RPA, on RPBE's structures run on Be3 Cu2 Mg1(10-10) slab (P6/mmm, hexagonal), sites: 1 finished: adsorption energy of Cl in the RPA = -2.19 eV, adsorption energy of OH in the RPA = -1.97 eV, adsorption energy of Cl less that of OH in the RPA = -0.23 eV